Calculated properties

Calculations on a 3-atom Mo cluster on chlorinated monoclinic HfO2(-111), with 2.3 terminal Cl and 6.9 bridging Cl per nm² (lowest form found, including any reaction with the surface) with r2SCAN+rVV10 (remark: this method missed its lab check; it reacts with the surface, and a lower structure may well be missing) yield an energy gain per atom on clustering of isolated adatoms (positive if clustering is favorable) of 1.26 eV, a formation energy per metal atom (reference: bulk metal) of 3.16 eV and a binding energy per atom relative to free atoms (positive = bound) of 2.83 eV. Calculations on a Ga atom (neighbours O at 1.89, 1.91, 1.94, 2.00 and 2.04 Å; nearest metal Zn at 2.99 Å; 4.45 Å from the defect) at an O vacancy (charge +1; the missing O was bonded to 2 Ga and 1 Zn; nearest metals Ga at 1.6 Å, Zn at 2.0 Å, Ga at 2.5 Å, Ga at 2.8 Å and Ga at 3.2 Å) in amorphous Ga-Zn-O with Ga:Zn = 5:1 with r2SCAN meta-GGA (remark: a learned potential made the glass; this form is never the stable one in HSE06) yield a site-projected s spin magnetisation (PAW sphere) of 0.006 electrons, an α minus β p-electron population in the atom's PAW sphere of 0.003 electrons and a d spin density integrated over the atom's PAW sphere of 0.001 electrons. With PBE0-D3(BJ)//ωB97X-D3(BJ), we obtain for the gas-phase dissociative ionization e⁻ + MoCl2(NCMe) → MoCl(NCMe)⁺ + Cl + 2 e⁻ (NCMe: acetonitrile) (remark: not checked against measurements) a minimum energy thermochemically required for the reaction at 0 K of 11.03 eV. Calculations on the lutetium adatom on the aluminum-terminated (111) face of C15-type Al2Lu (most stable bulk-truncated termination) with DFT (PBEsol) (remark: the same calculation in r2SCAN missed its lab check on pure metals' adatoms) yield an energy barrier to migration of 1.78 eV and a sum of formation and migration energies for diffusion, stoichiometric composition at 300 °C of 2.22 eV. With RPBE, we obtain for Ti at a Σ17(530)[001] STGB of bcc Mo (solute coverage of one atom per 0.87 nm²) (remark: the same calculation in r2SCAN missed its lab check) a minimum segregation energy over all sites, relative to a substitutional site in bulk Mo (negative if bound) of 0.09 eV. With PBE0-D3(BJ)//ωB97X-D3(BJ), we obtain for the gas-phase dissociative ionization e⁻ + BHEt2 → BHEt⁺ + C2H5 + 2 e⁻ (remark: not checked against measurements) a minimum energy thermochemically required for the reaction at 0 K of 11.08 eV. Calculations on an O atom (bonded to 1 In and 2 Ga at 1.88 to 2.13 Å) in amorphous In-Ga-Zn-O (In:Ga:Zn = 3:2:1) (non-defective cell, melt-quench realization 2) with LAK on r2SCAN geometries (remark: such values missed their lab check; a learned potential made the glass) yield a nuclear quadrupole coupling constant C_Q of ¹⁷O of 3.31 MHz. With optB88-vdW//rev-vdW-DF2, we obtain for the reaction (EtCp)* + O* → cyclo[C(CH2CH3)CCHCHCH]* + OH* on Ru(10-15) (remark: the same calculation in rev-vdW-DF2 missed its lab check) an activation barrier from reactants adsorbed at infinite separation of 1.56 eV. Calculations on the band of the O-H stretch of OH bonded to two Al (the higher in wavenumber of 2 such; 3 modes per cell) at the reacting site before the step O-H* + SiMe3(NMe2) → O-SiMe3* + HNMe2 on hydroxylated α-Al2O3(0001), with 15.3 bridging OH per nm² (1.4 nm² cell) with r2SCAN+rVV10 yield an average length of the stretching bonds of 0.957 Å and an interatomic force constant along the bond axis, from the Cartesian Hessian of 51.1 eV/Å². Calculations on tetragonal tungsten disilicide in No. 139 (relaxed using the r2SCAN functional) with LAK + Boltzmann transport with a constant mean free path (remark: not checked against measurements) yield a transverse Lorentz-force magnetoresistance Δρ/ρ (mean over three axes, B × MFP = 100 T nm) of 0.40 %, a transverse Lorentz-force magnetoresistance Δρ/ρ (mean over three axes, B × MFP = 1000 T nm) of 27 %, a longitudinal orbital MR (three-axis average, field × mean free path = 100 T nm) of 0.012 % and a longitudinal orbital MR (three-axis average, field × mean free path = 1000 T nm) of 0.51 %. With r2SCAN meta-GGA, we obtain for an O atom (bonded to 2 Ga and 1 Zn; 3.84 Å from the defect) at an O vacancy holding one H (charge -1; as H on metal; the missing O was bonded to 3 Ga; nearest metals Ga at 1.4 Å, In at 2.1 Å, Zn at 2.4 Å, Ga at 3.3 Å and Ga at 3.4 Å) in amorphous In-Ga-Zn-O (In:Ga:Zn = 1:3:2) (remark: such values missed their lab check; a learned potential made the glass; metals trap two of the electrons, and in HSE06 such forms are almost never as stable as charge +1) a nuclear quadrupole coupling constant C_Q of ¹⁷O of 6.01 MHz and an asymmetry ηQ of the quadrupole coupling tensor of 0.62. With HSE06 on r2SCAN geometries, we obtain for a Zn atom (bonded to 4 O; 2.37 Å from the defect) at interstitial H (charge +1; as a hydroxyl; nearest metals Zn at 2.4 Å, In at 2.4 Å, In at 2.7 Å, In at 2.8 Å and In at 3.0 Å) in amorphous In-Ga-Zn-O (In:Ga:Zn = 4:2:3) (remark: such values missed their lab check; a learned potential made the glass) a nuclear quadrupole coupling constant C_Q of ⁶⁷Zn of 28.7 MHz. Calculations on gaseous GaMe2(NEtMe) (name: (ethylmethylamido)dimethylgallium) with ωB97M-V without VV10//ωB97X-D3(BJ) yield a net dipole moment of 0.11 D. Calculations on substitutional N at the O site in a-InGaZnO with In:Ga:Zn = 4:1:1 (Q = 0, N coordination: 3 × In at 2.12, 2.17, 2.27 Å) with r2SCAN meta-GGA (remark: a learned potential made the glass) yield an atoms-in-molecules (AIM) charge on that nitrogen atom of -1.09 e. With r2SCAN meta-GGA, we obtain for a Zn atom (bonded to 4 O; 3.29 Å from the defect) at an O vacancy holding one H (charge +1; as H on metal; the missing O was bonded to 1 In, 1 Ga and 1 Zn; nearest metals Zn at 1.8 Å, Ga at 2.0 Å, In at 2.7 Å, Zn at 3.3 Å and Zn at 3.4 Å) in amorphous In-Ga-Zn-O (In:Ga:Zn = 5:1:6) (remark: not checked against measurements; a learned potential made the glass; without the cell's charged background, about 0.2 eV higher per unit of positive charge; with the core hole its sign may differ) an initial-state Zn 1s binding energy relative to the average for zinc in the defect-free film of 0.47 eV and a change in the atom's initial-state Zn 1s binding energy on introducing the defect of 0.04 eV. Calculations on an O atom (bonded to 4 Zn at 1.91 to 2.20 Å) in amorphous In-Zn-O with In:Zn = 1:2 (non-defective cell, melt-quench realization 1) with r2SCAN with semicore states (remark: such values missed their lab check; a learned potential made the glass) yield a nuclear quadrupole coupling constant C_Q of ¹⁷O of 2.56 MHz.